compound	space group	system	method	remark	γ_surf [J m-2]
Nb2CN	Imm2	(100) surface, 6.0 Å film	r²SCAN	doubtful: it includes the strain energy of another functional's geometry	2.84
ruthenium	-	(0001) facet, slab thickness = 6.4 Å	WC	doubtful: it includes the strain energy of another functional's geometry	2.90
InGaAs₂	Pmn2₁	(100) facet, slab thickness = 4.1 Å	r²SCAN	-	0.46
LiPd₂Sn	Fm-3m	(110) facet, slab thickness = 4.4 Å	PET-OMat-S (machine-learned potential)	-	0.81
LiAgF₄	P2₁/c	(001) facet, slab thickness = 8.1 Å	PBE+D3(BJ)	doubtful: it includes the strain energy of another functional's geometry	0.35
Cd₂SeTe	P3m1	(11-20) facet, slab thickness = 8.9 Å	PBEsol	-	0.23
NbWO₄	Cmmm	(100) facet, slab thickness = 3.5 Å	PBE	-	1.25
barium zincate	P3₁21	(10-10) facet, slab thickness = 17.0 Å	PET-OMat-S (machine-learned potential)	-	0.75